| formula | symmetry | case | method | result |
|---|---|---|---|---|
| polar orthorhombic (space group No. 29, Pca2_1) HfO2 containing V on 12.5% of cation sites and compensating cation-site vacancies on 3.12% of cation sites | - | stress-free, one quasi-random Hf27V4O64 cell | r2SCAN+rVV10 | mean Bader charge of V 2.34 e; mean Bader charge of Hf 2.73 e; mean Bader charge of O -1.30 e |
| divanadium nitride | P-31m, #162 | - | r²SCAN | mean Bader charge of V 0.89 e; mean Bader charge of N -1.79 e |
| polar orthorhombic (Pca21) Hf0.5Zr0.5O2 with V on 6.25% of the cation sites and N on 3.12% of the anion sites | - | stress-free, one quasi-random Hf15Zr15V2O62N2 cell | r2SCAN+rVV10 | mean Bader charge of V 2.19 e; mean Bader charge of Hf 2.73 e; mean Bader charge of Zr 2.69 e; mean Bader charge of O -1.34 e; mean Bader charge of N -1.18 e |
| Pbca-phase Hf0.5Zr0.5O2:V (V on 12.5% of cation sites) with compensating cation vacancies on 3.12% of cation sites | - | stress-free, one quasi-random Zr14Hf13V4O64 cell | r2SCAN+rVV10 | mean Bader charge of V 2.32 e; mean Bader charge of Hf 2.73 e; mean Bader charge of Zr 2.68 e; mean Bader charge of O -1.29 e |